DFT results

When monoclinic As2BiSbY4 (No. 10) is calculated with r2SCAN, the density ρ is 6.297 g/cc, the ⟨d_NN⟩ is 2.979 Å, the unit cell dimension a is 7.368 Å, the unit-cell parameter b is 4.253 Å, the unit cell dimension c is 7.454 Å and the β (conventional cell) is 109.2 deg.

We ran r2SCAN on monoclinic Al6CoNiPt2 (No. 6) and found that its density ρ is 7.563 g/cc, its ⟨d_NN⟩ is 2.439 Å, its unit cell dimension a is 5.051 Å, its unit-cell parameter b is 4.093 Å, its unit cell dimension c is 7.112 Å and its β (conventional cell) is 90.17 deg.

We ran r2SCAN on tetragonal Pd8Pt4TiZr3 (No. 139) and found that its density ρ is 12.85 g/cc, its ⟨d_NN⟩ is 2.776 Å, its unit cell dimension a is 7.915 Å, its unit cell dimension c is 8.056 Å, its Zr–neighbour distance averaged over the 12 closest atoms is 2.823 Å and its Ti–neighbour distance averaged over the 12 closest atoms is 2.790 Å.

We ran HSE06 on monoclinic Al3InO6 (No. 12) and found that its density ρ is 4.956 g/cc, its ⟨d_NN⟩ is 1.867 Å, its unit cell dimension a is 21.66 Å, its unit-cell parameter b is 2.994 Å, its unit cell dimension c is 6.134 Å and its β (conventional cell) is 100.6 deg.

When monoclinic BeGe2MgP4 (No. 5) is calculated with HSE06, the density ρ is 3.205 g/cc, the ⟨d_NN⟩ is 2.275 Å, the Mg–neighbour distance averaged over the 4 closest atoms is 2.470 Å and the Be–neighbour distance averaged over the 4 closest atoms is 2.212 Å.

We ran HSE06 on Ag2In2STe2Se (C2) and found that its density ρ is 5.586 g/cc, its ⟨d_NN⟩ is 2.613 Å, its unit cell dimension a is 13.63 Å, its unit-cell parameter b is 6.374 Å, its unit cell dimension c is 6.216 Å and its β (conventional cell) is 116.6 deg.

We ran HSE06 on Ac2SeSH2 (C2/m) and found that its density ρ is 7.512 g/cc, its ⟨d_NN⟩ is 2.691 Å and its S–neighbour distance averaged over the 12 closest atoms is 3.120 Å.

We ran HSE06 on monoclinic Ca2PbSn3Sr2Te8 (No. 12) and found that its density ρ is 5.569 g/cc, its ⟨d_NN⟩ is 3.220 Å, its unit cell dimension a is 15.88 Å, its unit-cell parameter b is 9.162 Å, its unit cell dimension c is 9.216 Å and its β (conventional cell) is 125.1 deg.

When La2Co3Ir (R-3m) is calculated with r2SCAN, the density ρ is 10.81 g/cc, the ⟨d_NN⟩ is 2.740 Å, the unit cell dimension a is 5.173 Å, the unit cell dimension c is 12.86 Å, the Ir–neighbour distance averaged over the 6 closest atoms is 2.612 Å and the Co–neighbour distance averaged over the 6 closest atoms is 2.595 Å.

When LaLu3Al4O12 (Im-3m) is calculated with HSE06, the density ρ is 7.990 g/cc, the ⟨d_NN⟩ is 1.993 Å, the unit cell dimension a is 7.372 Å, the La–neighbour distance averaged over the 12 closest atoms is 2.637 Å and the Lu–neighbour distance averaged over the 12 closest atoms is 2.596 Å.

We ran r2SCAN on orthorhombic Ba3Ir2O8Sr (No. 38) and found that its density ρ is 7.963 g/cc, its ⟨d_NN⟩ is 2.195 Å, its unit cell dimension a is 5.659 Å, its unit-cell parameter b is 5.659 Å, its unit cell dimension c is 13.18 Å and its Ba–neighbour distance averaged over the 9 closest atoms is 2.797 Å.

When cubic NiO6Sr2U (No. 225) is calculated with PBEsol, the density ρ is 7.082 g/cc, the ⟨d_NN⟩ is 2.173 Å, the unit cell dimension a is 8.106 Å and the Sr–neighbour distance averaged over the 12 closest atoms is 2.866 Å.

We ran PBEsol on monoclinic CuMgSTe (No. 9) and found that its density ρ is 4.561 g/cc, its ⟨d_NN⟩ is 2.365 Å, its unit cell dimension a is 8.346 Å, its unit-cell parameter b is 8.677 Å, its unit cell dimension c is 5.945 Å and its β (conventional cell) is 123.2 deg.

We ran r2SCAN on Sn3SiSe8 (C222) and found that its density ρ is 5.121 g/cc, its ⟨d_NN⟩ is 2.479 Å, its unit cell dimension a is 7.803 Å, its unit-cell parameter b is 10.79 Å, its unit cell dimension c is 7.829 Å and its mean nearest-neighbor distance d_NN(Se) is 2.479 Å.

We ran r2SCAN on trigonal As6Cs2Na15Rb (No. 157) and found that its density ρ is 2.655 g/cc, its ⟨d_NN⟩ is 3.022 Å, its unit cell dimension a is 8.754 Å, its unit cell dimension c is 10.80 Å, its Rb–neighbour distance averaged over the 11 closest atoms is 3.789 Å and its Cs–neighbour distance averaged over the 11 closest atoms is 3.824 Å.

We ran r2SCAN on tetragonal Cd4Pt (No. 87) and found that its density ρ is 11.30 g/cc, its ⟨d_NN⟩ is 2.932 Å, its unit cell dimension a is 6.717 Å, its unit cell dimension c is 4.198 Å and its Cd–neighbour distance averaged over the 12 closest atoms is 2.998 Å.

We ran r2SCAN on rhombohedral NO3Zr6 (No. 146) and found that its density ρ is 7.021 g/cc, its ⟨d_NN⟩ is 2.257 Å, its unit cell dimension a is 5.631 Å, its unit cell dimension c is 15.74 Å, its O–neighbour distance averaged over the 6 closest atoms is 2.295 Å and its N–neighbour distance averaged over the 6 closest atoms is 2.264 Å.

When Zn2HfSiO6 (R3) is calculated with HSE06, the density ρ is 7.255 g/cc, the ⟨d_NN⟩ is 1.861 Å, the unit cell dimension a is 5.054 Å, the unit cell dimension c is 13.45 Å, the Hf–neighbour distance averaged over the 6 closest atoms is 2.071 Å and the Si–neighbour distance averaged over the 6 closest atoms is 1.802 Å.

When monoclinic MgSSe2Te3Zn5 (No. 6) is calculated with HSE06, the density ρ is 4.926 g/cc, the ⟨d_NN⟩ is 2.505 Å, the unit cell dimension a is 7.255 Å, the unit-cell parameter b is 4.180 Å, the unit cell dimension c is 10.27 Å and the β (conventional cell) is 90.42 deg.

When Cu2Ga6As3PTe4 (Fmm2) is calculated with HSE06, the density ρ is 5.502 g/cc, the ⟨d_NN⟩ is 2.485 Å, the unit cell dimension a is 8.188 Å, the unit-cell parameter b is 8.189 Å, the unit cell dimension c is 23.61 Å and the As–neighbour distance averaged over the 4 closest atoms is 2.479 Å.

When tetragonal As2GeSiTe4Zr4 (No. 121) is calculated with rev-vdW-DF2, the density ρ is 7.145 g/cc, the ⟨d_NN⟩ is 2.853 Å, the unit cell dimension a is 5.491 Å, the unit cell dimension c is 17.35 Å, the Ge–neighbour distance averaged over the 8 closest atoms is 2.802 Å and the Si–neighbour distance averaged over the 8 closest atoms is 2.788 Å.

We ran r2SCAN on cubic AlCr12GaGe2 (No. 202) and found that its density ρ is 7.671 g/cc, its ⟨d_NN⟩ is 2.333 Å, its unit cell dimension a is 9.085 Å, its Ga–neighbour distance averaged over the 12 closest atoms is 2.536 Å and its Al–neighbour distance averaged over the 12 closest atoms is 2.540 Å.

When monoclinic Al8Nb3Ti (No. 8) is calculated with r2SCAN, the density ρ is 4.705 g/cc, the ⟨d_NN⟩ is 2.701 Å, the unit cell dimension a is 7.850 Å, the unit-cell parameter b is 7.894 Å, the unit cell dimension c is 6.482 Å and the β (conventional cell) is 107.6 deg.

When monoclinic La4Pd4SnZn3 (No. 6) is calculated with r2SCAN, the density ρ is 8.075 g/cc, the ⟨d_NN⟩ is 2.801 Å, the unit cell dimension a is 7.223 Å, the unit-cell parameter b is 4.564 Å, the unit cell dimension c is 8.085 Å and the β (conventional cell) is 90.48 deg.

When tetragonal Br4CsH2Rb (No. 97) is calculated with HSE06, the density ρ is 3.284 g/cc, the ⟨d_NN⟩ is 2.201 Å, the unit cell dimension a is 7.715 Å, the unit cell dimension c is 9.174 Å and the mean nearest-neighbor distance d_NN(Br) is 1.699 Å.

We ran r2SCAN on NiPO4 (I41md) and found that its density ρ is 4.999 g/cc, its ⟨d_NN⟩ is 1.675 Å, its unit cell dimension a is 6.140 Å, its unit cell dimension c is 5.416 Å and its P–neighbour distance averaged over the 6 closest atoms is 1.749 Å.

When monoclinic Cl5FRb3Rh (No. 8) is calculated with HSE06, the density ρ is 2.733 g/cc, the ⟨d_NN⟩ is 2.448 Å, the unit cell dimension a is 12.06 Å, the unit-cell parameter b is 7.285 Å, the unit cell dimension c is 7.757 Å and the β (conventional cell) is 97.92 deg.

We ran rev-vdW-DF2 on BiSbSSe2 (Cm) and found that its density ρ is 6.362 g/cc, its ⟨d_NN⟩ is 2.785 Å, its unit cell dimension a is 19.08 Å, its unit-cell parameter b is 4.065 Å, its unit cell dimension c is 7.065 Å and its β (conventional cell) is 97.09 deg.

When BaPb4S5 (Immm) is calculated with HSE06, the density ρ is 6.737 g/cc, the ⟨d_NN⟩ is 2.970 Å, the unit cell dimension a is 4.271 Å, the unit-cell parameter b is 6.059 Å, the unit cell dimension c is 21.46 Å and the S–neighbour distance averaged over the 6 closest atoms is 3.029 Å.

We ran rev-vdW-DF2 on triclinic Ge4S3Se4Te (No. 1) and found that its density ρ is 4.243 g/cc, its ⟨d_NN⟩ is 2.330 Å, its unit cell dimension a is 6.261 Å, its unit-cell parameter b is 6.280 Å, its unit cell dimension c is 8.402 Å and its S–neighbour distance averaged over the 2 closest atoms is 2.258 Å.

When monoclinic AlGa3H4Na4P4 (No. 8) is calculated with r2SCAN, the density ρ is 2.772 g/cc, the ⟨d_NN⟩ is 2.003 Å, the unit cell dimension a is 22.41 Å, the unit-cell parameter b is 3.840 Å, the unit cell dimension c is 6.648 Å and the β (conventional cell) is 107.2 deg.

We ran r2SCAN on monoclinic Ca3CdO5Sr (No. 8) and found that its density ρ is 4.620 g/cc, its ⟨d_NN⟩ is 2.369 Å, its unit cell dimension a is 11.40 Å, its unit-cell parameter b is 3.447 Å, its unit cell dimension c is 8.413 Å and its β (conventional cell) is 119.5 deg.